First-principles data

At the HSE06 level, monoclinic HgZn₂AgMg₂ (C2/m, #12) shows a cell volume per atom of 18.6 Å³/atom.